First-principles data

vdW-DF3-opt1 run on MgTaIr2 in P4/mmm, (110) surface, 4.2 Å film finished: calculated band gap E_g = 0.00 eV
HISS+SOC run on BaGaSnH(11-20) surface in No. 156, film 11.3 angstroms in thickness finished: calculated band gap E_g = 0.78 eV
r2SCAN+rVV10 run on FeAs4(110) surface in No. 12, film 10.5 angstroms in thickness finished: E_vac − E_VBM = 4.97 eV
r2SCAN+D3(BJ) run on PtNb2Se6 in No. 12, V_Se^{0} defect (site 1 of 3), 27-atom host supercell, chemical potentials taken from the elemental phases finished: energy of formation = 2.94 eV
DFT (r2SCAN) run on 211 MAX phase Ta2AlC, Si_Al defect, substituted fraction x = 1/8 finished: a-axis lattice constant = 3.082 Å, cell parameter along the c axis = 13.81 Å, mean dopant–neighbour distance over the 12 closest atoms = 2.939 Å, relative change in volume per atom = -0.612 %
DFT (r2SCAN) run on HgZnS2(010) surface in No. 31, film 8.0 angstroms in thickness finished: conduction band minimum below the vacuum level = 4.26 eV
rev-vdW-DF2 run on Ti2CSb(11-20) surface in No. 166, film 6.4 angstroms in thickness (remark: doubtful: it includes the strain energy of another functional's geometry) finished: specific surface energy = 1.81 J m⁻²
r2SCAN+D4 run on Ga5P3As2(100) surface in No. 44, film 5.9 angstroms in thickness finished: E_vac − E_VBM = 5.49 eV
DFT (PBEsol) run on Ta3W2Mo2 in No. 69 finished: atomic volume = 16.3 A^3/atom
r2SCAN+D3(BJ)-ATM run on KAgCO3 in No. 73, S_O defect (4-fold site), substituted fraction x = 1/12 finished: calculated width of the largest electronic gap close to E_F = 2.607 eV, calculated E_gap (HOMO-LUMO) = 2.607 eV
DFT-LDA run on Zr3CoAl3Sn2 in No. 157, Co_Sn^{0} defect, calculated in a cell of 27 atoms finished: net spin magnetization integrated over the cell = 0.000 μB, highest spin magnetic moment among all atomic sites = 0.000 μB
DFT (r2SCAN) run on TiMoPd6 in Pmm2 finished: density of electronic states g(E) within roughly 0.4 eV on either side of the Fermi level = 0.638 states/eV per atom